Calculated properties

At the ωB97M-V/SMD//B3LYP-D4 level, the first transition state in the aqueous cleavage of the Ge-Si bond of Ge(SiH3)(OH)F-SiH3 (a cluster model of SiGe) by water (3 further explicit waters, in pure water, associative path; at this point: Ge-O forms and 2 H transfers) shows a bond order (Wiberg) of the Ge–Si linkage to the departing fragment of 0.94, an intrinsic atomic orbital (IAO) charge on the Ge center of 0.89 e, an IAO-derived partial atomic charge on the Si being displaced of 0.41 e and a Ge-O Wiberg bond order (forming bond) of 0.50.
At the ωB97M-V/SMD//B3LYP-D4 level, the reaction intermediate for aqueous-phase cleavage of Ge-Si in GeH(OH)2-SiH3 by HF together with H3O⁺, as a cluster model of SiGe (3 further explicit waters, etchant at 1 mol/L, its parts already together, associative path; at this point: adduct) shows a bond order (Wiberg) of the Ge–Si linkage to the departing fragment of 0.94, an intrinsic atomic orbital (IAO) charge on the Ge center of 1.05 e, an IAO-derived partial atomic charge on the Si being displaced of 0.46 e and a Wiberg index of the Ge–F bond just formed of 0.54.